FeSb2 (Pnnm), (001) surface, 6.2 Å film by r²SCAN (remark: doubtful: it includes the strain energy of another functional's geometry) -> surface energy σ 1.24 J m⁻²
LaCu₂Ge₂ (#139) by GGA-PBEsol -> average DOS within approximately ±0.4 eV of the Fermi level 0.272 states/eV per atom
Mo₃Fe₃Al₂C₂ (#115), chromium incorporated on the molybdenum sublattice (Cr_Mo) (site 2 of 2), 8.33% Cr doping by GGA-PBE -> a-axis length 3.980 Å, c-axis lattice parameter 7.914 Å, average distance from the impurity site to the 2 nearest atoms 1.899 Å, relative variation of the volume per atom -1.082 %
spinel hafnium(IV) nitride, neutral hafnium self-interstitial (Hfᵢ), 28-atom supercell, N-rich conditions by GGA-PBEsol -> formation energy E_f 7.07 eV
K₂MgCrF₆ (#139) by PET-OMat-S (machine-learned potential) -> Debye temperature from elastic wave velocities 440.1 K
ordered In₀.₅Ga₀.₅S (#156), nanosheet, 1 monolayer by PBE+D3(BJ) -> E_f -0.57 eV/atom
Ca₂Mn₃O₈ (#12) by HSE (remark: not the ground state) -> theoretical energy gap 3.40 eV
1T-HfSe2 (P-3m1), sheet, 4 layers by r²SCAN -> theoretical energy gap 0.69 eV; vs experiment: bulk HfSe2 (CdI2 type, P-3m1): band gap = 1.13 eV (indirect, optical absorption)